Simulation summary

Sr2Mg6Sn3 [P-62m] by GGA-PBEsol → B_0 37 GPa
Fe2Ni10AsP [I4/mmm] by PET-OMat-S (machine-learned potential) → B_0 182 GPa
Nb2NiGe2 [C2/m] by PET-OMat-S (machine-learned potential) → B_0 174 GPa
ScCo2Al [Pm-3m] by r2SCAN meta-GGA (remark: doubtful: the cells may be in different spin or electronic states, so their differences needn't come from the stated change) → B_0 157 GPa
CuSbSe [Pnma] by MACE-MPA-0 (machine-learned potential) → B_0 48 GPa
Pd2Ni3GeSi3 [Amm2] by GGA-PBEsol → B_0 178 GPa
SrAlNbO5 [C2/c] by SevenNet-0 (machine-learned potential) → B_0 107 GPa
ScZrP2 [R-3m] by GGA-PBEsol → B_0 124 GPa
Zn2Ga2Al3 [C2/m] by MACE-MPA-0 (machine-learned potential) → B_0 66 GPa
TiRhP [F-43m] by HSE06 hybrid DFT → B_0 196 GPa
ScNbPt2Sn2 [Pmn21] by PET-OMat-S+D3(BJ) (machine-learned potential) → B_0 140 GPa
Rh4As4TeSe3 [R3] by PET-OMAD-S (machine-learned potential) → B_0 135 GPa